Computed values

crystal & case & functional & remark & result \\
\hline
amorphous InGaZnO4 with a low mass density of 4.75 g cm⁻³ & In atom (bonded to 5 O at 2.04 to 2.29 Å), undefected host, quenched structure no. 7 & DFT-r2SCAN & such values missed their lab check, which had only other elements; a learned potential made the glass; the sign means little, as η is near 1 & quadrupole coupling constant C_Q of ¹¹⁵In 162 MHz; EFG asymmetry parameter η 0.95 \\
a-InGaZnO (In:Ga:Zn = 3:1:1) & In atom (bonded to 6 O; 3.22 Å from the defect) at interstitial H (charge +1; as a hydroxyl; nearest metals In at 2.6 Å, In at 2.6 Å, In at 2.8 Å, In at 2.9 Å and In at 3.1 Å) & HSE06 on r²SCAN geometries & such values missed their lab check, which had only other elements; a learned potential made the glass & quadrupole coupling constant C_Q of ¹¹⁵In 263 MHz \\